DFT results

With r²SCAN ΔSCF on r²SCAN+rVV10 geometries, we obtain for a surface Hf atom (bonded to 6 O, and to Cl of the adsorbate; 1.3 Å below the adsorbate-free surface's top heavy atom) beside reacted Si(nPr)Cl3 (split into C3H7Cl2Si (on O) and Cl (on Hf)) on amorphous HfO2 with 6.7 OH per nm² (coverage 0.84 per nm²) (remark: its lab check passed, but had no case like this; one small patch, and a learned potential made the glass; its calibration, in a metal, may not carry over; other products may be lower; less sure for a transition metal in a compound) a core-level Hf 4f7/2 binding energy (from the vacuum level of the adsorbate-free surface, calibrated to one measured line) of 21.46 eV.
Calculations on a Hf atom (in HHfI2O; bonded to O and 2 I, and to 2 O of the surface) of the adsorbed product of the step O-HfI3* + H2O → O-HfI2(OH)* + HI (earlier: HfI4 binds at O-H and loses I as HI) on α-cristobalite SiO2(101) with 4.9 single silanols per nm² (coverage 0.61 per nm²) with HSE06 ΔSCF on r²SCAN+rVV10 geometries (remark: its lab check passed, but had no case like this; its calibration, in a metal, may not carry over; the product may have lower forms; less sure for a transition metal in a compound) yield a core-level Hf 4f7/2 binding energy (from the vacuum level of the adsorbate-free surface, calibrated to one measured line) of 22.97 eV.
Calculations on a Hf atom (bonded to 4 I, and to 4 Cu of the surface) of intact adsorbed HfI4 on clean Cu(111) (coverage 1.14 per nm²) with RPBE ΔSCF on r²SCAN+rVV10 geometries (remark: its lab check passed, but had no case like this; its calibration, in a metal, may not carry over; less sure for a transition metal in a compound) yield a core-level Hf 4f7/2 binding energy (from the Fermi level, calibrated to one measured line) of 15.68 eV.
Calculations on a Hf atom (bonded to 4 Cl, and to 2 O of the surface) of intact adsorbed HfCl4 on bare non-crystalline InGaZnO4 (coverage 0.86 per nm²) with r²SCAN ΔSCF on r²SCAN+rVV10 geometries (remark: its lab check passed, but had no case like this; one small patch, and a learned potential made the glass; its calibration, in a metal, may not carry over; less sure for a transition metal in a compound) yield a core-level Hf 4f7/2 binding energy (from the vacuum level of the adsorbate-free surface, calibrated to one measured line) of 23.15 eV.
Calculations on a Hf atom (bonded to H and 4 Br) of intact adsorbed HfBr4 on Si0.5Ge0.5(100)-2×1 with 1 ML of H (one on every dimer atom) (coverage 0.82 per nm²) with HSE06 ΔSCF on r²SCAN+rVV10 geometries (remark: its lab check passed, but had no case like this; one random arrangement of the alloy; its calibration, in a metal, may not carry over; less sure, as electrons probably drifted into a level that the hole pulls down; less sure for a transition metal in a compound) yield a core-level Hf 4f7/2 binding energy (from the vacuum level of the adsorbate-free surface, calibrated to one measured line) of 22.13 eV.
Calculations on a Hf atom (bonded to 3 N and C, and to Ru and Al of the surface) of intact adsorbed HfCp(NMe2)3 on clean (110)-oriented RuAl surface (coverage 1.00 per nm²) with PBEsol ΔSCF on r²SCAN+rVV10 geometries (remark: its lab check passed, but had no case like this; partly dissociated, with a bond stretched by over 18%; its calibration, in a metal, may not carry over; at best metastable, as a reacted form is lower; less sure for a transition metal in a compound) yield a core-level Hf 4f7/2 binding energy (from the Fermi level, calibrated to one measured line) of 14.72 eV.
Calculations on a Hf atom (bonded to H and 12 C) of intact adsorbed HfCp2Me2 on Ru(0001) with a quarter monolayer of atomic oxygen adsorbed at hcp hollows in a (2×2) arrangement (coverage 0.99 per nm²) with r²SCAN ΔSCF on r²SCAN+rVV10 geometries (remark: its lab check passed, but had no case like this; its calibration, in a metal, may not carry over; at best metastable, as a reacted form is lower; less sure for a transition metal in a compound) yield a core-level Hf 4f7/2 binding energy (from the Fermi level, calibrated to one measured line) of 15.96 eV.
With r²SCAN ΔSCF on r²SCAN+rVV10 geometries, we obtain for a Hf atom (bonded to 4 Cl, and to F of the surface) of intact adsorbed HfCl4 on fluorine-passivated Si(100)-2×1 surface with a single F on every dimer atom (coverage 0.85 per nm²) (remark: its lab check passed, but had no case like this; its calibration, in a metal, may not carry over; at best metastable, as a reacted form is lower; less sure, as electrons probably drifted into a level that the hole pulls down; less sure for a transition metal in a compound) a core-level Hf 4f7/2 binding energy (from the vacuum level of the adsorbate-free surface, calibrated to one measured line) of 23.35 eV.
With HSE06 ΔSCF on r²SCAN+rVV10 geometries, we obtain for a Hf atom (in C9H24HfN3; bonded to 3 N, H and 2 C, and to N of the surface) of the adsorbed product of the step Hf(NEtMe)4 → Hf(NEtMe)3* + NEtMe* on pristine (0001) facet of β-phase Si3N4 (coverage 0.67 per nm²) (remark: its lab check passed, but had no case like this; the surface is metastable, as it has a lower form; its calibration, in a metal, may not carry over; the product may have lower forms; less sure, as electrons probably drifted into a level that the hole pulls down; less sure for a transition metal in a compound) a core-level Hf 4f7/2 binding energy (from the vacuum level of the adsorbate-free surface, calibrated to one measured line) of 22.79 eV.
Calculations on a Hf atom (in C9H24HfN3; bonded to 3 N, and to N of the surface) of the adsorbed product of the step Hf(NEtMe)4 → Hf(NEtMe)3* + NEtMe* on bare TiN(100) (coverage 0.86 per nm²) with PBEsol ΔSCF on r²SCAN+rVV10 geometries (remark: its lab check passed, but had no case like this; its calibration, in a metal, may not carry over; the product may have lower forms; less sure for a transition metal in a compound) yield a core-level Hf 4f7/2 binding energy (from the Fermi level, calibrated to one measured line) of 15.49 eV.
Calculations on a Hf atom (bonded to 4 I, and to 3 O of the surface) of intact adsorbed HfI4 on pristine (0001) facet of α-phase Al2O3 (coverage 0.73 per nm²) with r²SCAN ΔSCF on r²SCAN+rVV10 geometries (remark: its lab check passed, but had no case like this; its calibration, in a metal, may not carry over; at best metastable, as a reacted form is lower; less sure for a transition metal in a compound) yield a core-level Hf 4f7/2 binding energy (from the vacuum level of the adsorbate-free surface, calibrated to one measured line) of 22.47 eV.
With r²SCAN ΔSCF on r²SCAN+rVV10 geometries, we obtain for a Hf atom (bonded to 4 Cl, and to 3 O of the surface) of intact adsorbed HfCl4 on AlN(0001) with its top Al layer fully capped by OH and H2O in a 3:1 ratio (coverage 1.00 per nm²) (remark: its lab check passed, but had no case like this; the slab has an unscreened polarization field; the surface is metastable, as it has a lower form; the slab's own field lowers the top's lines by roughly 0.55 eV against the substrate's; its calibration, in a metal, may not carry over; at best metastable, as a reacted form is lower; a bond of the surface opens; less sure for a transition metal in a compound) a core-level Hf 4f7/2 binding energy (from the vacuum level of the adsorbate-free surface, calibrated to one measured line) of 21.88 eV.